Computed values

an intermediate of the gas-phase oxidative addition Ir(acac)(CO) + CH4 → IrH(acac)(CH3)(CO) (singlet, with both the old and the new bonds; acac: acetylacetonate) was studied in ωB97M-V//ωB97X-D3(BJ) (remark: not checked against measurements), where its ΔH(298 K) relative to separated reactants equals -82.4 kJ mol⁻¹. Within ωB97M-V//ωB97X-D3(BJ), the product complex of the gas-phase reaction MoOF4 + Si(OH)3(Si(OH)3) → MoO(Si(OH)3)F3 + SiF(OH)3 (singlet; second reactant: a molecular model of an oxygen vacancy, which is an Si-Si bond; surface modeled: silica) (remark: not checked against measurements) is found to have a ΔH(298 K) relative to separated reactants of -162.9 kJ mol⁻¹.